Calculated properties

Pt16BiAs [C2/m, no. 12] by hybrid DFT (HSE06) -> calculated band gap 0.00 eV
KCuPS4 [I-4, no. 82] by mBEEF -> calculated band gap 0.50 eV
V2IrCo [R-3m, no. 166] by hybrid DFT (HSE06) (remark: not the ground state) -> calculated band gap 0.00 eV
SnO2 [P21/c, no. 14] by hybrid DFT (HSE06) -> calculated band gap 2.02 eV; vs observed: SnO2 (tetragonal): band gap = 3.6 eV (bulk value)
BaC2 [C2/c, no. 15] by DFT-LDA -> calculated band gap 1.85 eV
MgHg2ZnSe4 [Aem2] by N12 -> calculated band gap 0.43 eV
Mo3ReS6Te2 [Cm] by mBEEF -> calculated band gap 0.00 eV
CoIn2 [Fddd, no. 70], -0.75% uniaxial strain along [001] by hybrid DFT (HSE06) -> calculated band gap 0.00 eV